{"formula": "P2SeS2", "case": "two-dimensional (2D) nanosheet, in the unit cell of As2SeS2", "xc": "PBEsol", "EA [eV]": 3.90}
{"formula": "GeSi2O6", "sg": "C222", "xc": "LDA", "effective mass of electrons [m_0]": 0.54}
{"formula": "HfErC4", "sg": "Pmmm", "case": "+1.5% (010) biaxial strain", "xc": "PBEsol", "mean density of states in a window of roughly ±0.2 eV centred on E_F [states/eV per atom]": 0.896, "spin polarization around the Fermi energy [%]": -78.29, "maximum local spin moment [Bohr magnetons]": 2.353, "energy relative to the unstrained structure [meV per atom]": 6.682, "average in-plane stress (σ_xx + σ_yy)/2 (tensile > 0) [GPa]": 6.967}
{"formula": "CdHgMg2Se4", "sg": "Pmm2", "case": "+1.5% shear strain between [010] and [100]", "xc": "PBEsol+D3", "calculated E_g (direct) [eV]": 0.776}
{"formula": "h-BN-type magnesium oxide", "case": "at p = 12 GPa", "xc": "PBEsol", "volume change [%]": -7.555}
{"formula": "SbAsV2O8", "sg": "P1", "xc": "LDA", "ΔE_f [eV per atom]": -2.17}
{"formula": "GeHf2N4", "sg": "P2_1/m", "xc": "PBE", "mean Hf-site bond distance (CN = 4) [Å]": 2.074}
{"formula": "Sn3Ge3As8", "sg": "R3", "case": "-2% uniaxial strain along [0001]", "xc": "PBE", "wavenumber of the lowest-lying optical phonon at the Brillouin zone centre (negative if imaginary) [1/cm]": 33.36}